Calculated properties

DFT-LDA run on ZnSnBi2 [R3m, rhombohedral] finished: calculated Eg = 0.00 eV
PBEsol+SOC run on MnPtO4 [P-1, triclinic] finished: maximum atom-resolved spin moment = 2.798 μ_B, maximum absolute site-resolved orbital moment m_orb = 0.015 μ_B
SevenNet-0 (machine-learned potential) run on Ba3LaO4 [C2/m, monoclinic], -3% biaxial strain in the (001) plane (remark: without LO-TO splitting) finished: top zone-centre optical mode = 327 1/cm
r2SCAN meta-GGA run on CuZnVO4 [Cmcm] (remark: doubtful) finished: CBM effective mass = 4.72 m₀
optPBE-vdW run on Mg2NiPd [Fm-3m, cubic] finished: lowest ω_opt(Γ) (< 0 if imaginary) = 121.5 1/cm
DFT (PBEsol) run on Hf2ZrS6 [Cm, monoclinic], -1% uniaxial strain along [100] (remark: without LO-TO splitting) finished: top zone-centre optical mode = 403 1/cm
r2SCAN+D3(BJ) run on PdSnS4 [C2/m, monoclinic] finished: enthalpy of formation = -0.47 eV per atom
HSE06 hybrid DFT run on V2BC [Amm2, orthorhombic] finished: atomic volume = 8.4 Å³/atom
WC run on Ca2GeSe3 [P-3m1, trigonal] finished: enthalpy of formation = -1.41 eV per atom
r2SCAN meta-GGA run on PtSi4C4Sn [P3m1] finished: lowest ω_opt(Γ) (< 0 if imaginary) = 52.93 1/cm
r2SCAN meta-GGA run on MgTl2ZnF6 [Fm-3m, cubic] (remark: doubtful) finished: directionally averaged hole effective mass (harmonic mean) = 1.724 m₀
r2SCAN meta-GGA run on SrPbWO6 [P312, trigonal] finished: a = 5.490 angstrom, c = 5.230 angstrom, volumetric mass density = 6.991 g cm⁻³, mean nearest-neighbour distance = 2.027 angstrom